Calculated properties

Y5IrRhO12 (No. 5); PBEsol; νH 0.315; aggregate compressional wave velocity VP 6.318 km/s; isotropic aggregate VS 3.282 km/s; elastic-constant Debye temperature TD 465.9 K
Bi2Si2O7 (No. 12), (110) facet, 16.7 Å thick layer; r2SCAN+D3(BJ)-ATM; calculated lowest direct band-gap energy E_dir 2.740 eV
SbPS4 (No. 20), (110) facet, 5.4 Å thick layer; PBEsol; conduction band minimum below the vacuum level 3.82 eV
Ta2Pt2AlIn (No. 115); PBEsol; conduction-band effective mass 0.19 m0
FeCo4Al5 (No. 123), (110) facet, 4.0 Å thick layer; r2SCAN; calculated energy gap 0.00 eV
YRu4P2 (No. 136), (001) facet, 5.6 Å thick layer; HSE06; calculated energy gap 0.00 eV
TiRu6Si5 (Cmmm), (010) surface, 12.4 Å film; PBEsol; calculated energy gap 0.00 eV
Ti6Al2P (No. 189), neutral aluminum antisite on the titanium site (AlTi) (14-fold site), periodic cell with 54 atoms; r2SCAN; maximum host-atom displacement 0.045 Å
LaY5As6 (No. 12), (010) facet, 6.2 Å thick layer; optB88-vdW; work function Φ 3.94 eV
FeCoAl (No. 156); r2SCAN+rVV10; density of states N(E) averaged over approximately EF ± 0.4 eV 0.670 states/eV per atom; spin polarization near the Fermi level -40.34 %; maximum spin magnetic moment on a single atom 2.818 Bohr magnetons
Cs2HfBrCl4I (No. 107); PBEsol; isotropic aggregate VS 1.183 km/s; elastic-constant Debye temperature TD 121.0 K
Sc5C (No. 166), (11-20) facet, 4.9 Å thick layer; HSE06; work function Φ 3.18 eV
CaZnTeO5 (No. 15), neutral zinc vacancy (VZn), 32 atoms per supercell, pure elements as reference; SevenNet-0 (machine-learned potential); defect formation energy 5.55 eV
La2Pd4Ge3Si (No. 115), silver-on-palladium substitution (AgPd) (site 1 of 3), 1 of 16 replaced; optB88-vdW; density of states N(E) averaged over approximately EF ± 0.4 eV 0.501 states/eV per atom
Ba2WO3F4 (No. 9), bromine-on-oxygen substitution (BrO) (site 3 of 3), 1 of 12 replaced; optB88-vdW; total spin magnetic moment of the cell 1.004 Bohr magnetons; maximum spin magnetic moment on a single atom 0.596 Bohr magnetons
RuCo3 (No. 187), (11-20) facet, 6.4 Å thick layer; r2SCAN; magnetic moment per atom 1.53 μB per atom
LaPdIn2, (001) film, about 11 Å thick, with Sn for the outermost In; HSE06; density of states N(E) averaged over approximately EF ± 0.2 eV 0.464 states/eV per atom
YCu3Ga2 (P63/mmc); HISS; density of states N(E) averaged over approximately EF ± 0.4 eV 0.329 states/eV per atom
Fe15Pd (No. 221), neutral palladium antisite on the iron site (PdFe) (site 1 of 4), periodic cell with 32 atoms; r2SCAN+rVV10; density of states N(E) averaged over approximately EF ± 0.4 eV 0.596 states/eV per atom; spin polarization near the Fermi level -56.58 %; total spin magnetic moment of the cell 79.26 Bohr magnetons; maximum spin magnetic moment on a single atom 2.929 Bohr magnetons
TaCoCuAl (P4mm); PBEsol; density of states N(E) averaged over approximately EF ± 0.2 eV 0.610 states/eV per atom; average electron speed at the Fermi level 3.645 10⁵ m/s; G_Hill 86.73 GPa; isotropic Young's modulus in the Voigt–Reuss–Hill (VRH) scheme 225.6 GPa; elastic constant C11 269.9 GPa; elastic constant C12 152.9 GPa
YHfIr2 (No. 71); MACE-MPA-0 (machine-learned potential) (remark: doubtful); K0 166 GPa
Mg6SSe5 (No. 157); PBEsol+D3(BJ); orientationally averaged effective hole mass (harmonic average) 0.560 m0
KLi6IrO6 (No. 166), neutral oxygen self-interstitial (O_{i}), 28 atoms per supercell, pure elements as reference; rev-vdW-DF2 (remark: doubtful: it includes the strain energy of another functional's geometry); defect formation energy 0.83 eV
Mg2AuAg (P4/mmm), neutral Au vacancy, 32-atom cell; r2SCAN; density of states N(E) averaged over approximately EF ± 0.4 eV 0.271 states/eV per atom
TiIrCoAl (No. 216), copper-on-iridium substitution (CuIr), 1 of 8 replaced; PBEsol+DMFT; largest long-lived d-shell local moment in the paramagnetic state 0.813 Bohr magnetons; instantaneous d-shell moment (maximum over sites) 1.558 Bohr magnetons
Hf5CN4 (No. 139); r2SCAN; cell volume per atom 11.8 Å3/atom
MgZnBi, 2D sheet; TASK; calculated energy of the lowest unoccupied state relative to the highest occupied state 0.000 eV
Cd5B3O9Cl (No. 8), neutral cadmium self-interstitial (Cd_{i}), 36 atoms per supercell, pure elements as reference; rev-vdW-DF2 (remark: doubtful: it includes the strain energy of another functional's geometry); defect formation energy 4.01 eV
ZrNiAuAl (No. 187), lithium-on-nickel substitution (LiNi), 1 of 8 replaced; HSE06; energy of substitution 0.89 eV
Al5BN3As3 (No. 156), selenium-on-arsenic substitution (SeAs) (site 3 of 3), 1 of 12 replaced; MACE-MPA-0 (machine-learned potential); energy of substitution -0.08 eV
CeTeCl (No. 129); LDA; magnetic moment per atom 0.33 μB per atom
GeBi2Te4 (No. 166), gold-on-germanium substitution (AuGe), 1 of 4 replaced; HSE06; calculated widest band gap in the vicinity of the Fermi level 0.878 eV; calculated energy of the lowest unoccupied state relative to the highest occupied state 0.000 eV; vs measured: undoped GeBi2Te4 (R-3m): band gap 0.18 eV